DFT results

With r2SCAN, we obtain for orthorhombic La17ZrZn17AlSi18 (Pmm2) a shear modulus G of 62 GPa and a Young's modulus (Y) of 149 GPa.

With r2SCAN+U, we obtain for triclinic Mg3RuW4O16 (P-1) a magnetization M of 0.00 Bohr magnetons per atom.